A Ga atom (bonded to 5 O at 1.90 to 2.00 Å) in amorphous InGaZnO4 (defect-free, quenched sample 2) was studied in HSE06 on r2SCAN geometries (remark: such values missed their lab check; a learned potential made the glass; the sign means little, as η is near 1), where its quadrupole coupling C_Q of ⁷¹Ga equals 10.4 MHz.